First-principles data

When orthorhombic ZnMgCa2 [Cmcm] is calculated with DFT (r2SCAN) (remark: metallic, and in good metals electrons carry most of the heat), the ratio of bulk to shear moduli (K/G) is 2.29, the longitudinal sound velocity is 4.41 km s⁻¹, the transverse sound velocity is 2.31 km s⁻¹, the Debye velocity is 2.59 km s⁻¹, the Debye temp. is 254 K and the minimum lattice thermal conductivity is 0.55 W/(m·K).